According to rev-vdW-DF2, the band of the symmetric N-C stretch of CH3 bonded to N (3 modes per cell) at the reacting site after the step Mg-O-H* + Hf(NMe2)4 → Mg-O-Hf(NMe2)3* + HNMe2 (earlier: MgCp2 binds at O-H and loses Cp as CpH, then H2O replaces the grafted group's Cp with OH, releasing CpH) on (101)-oriented alpha-cristobalite SiO$_2$ with 4.9 Q3 Si-OH surface sites per nm² (1.6 nm² surface cell) (remark: the product may have lower forms) has an average bond length for the stretching mode of 1.461 angstrom.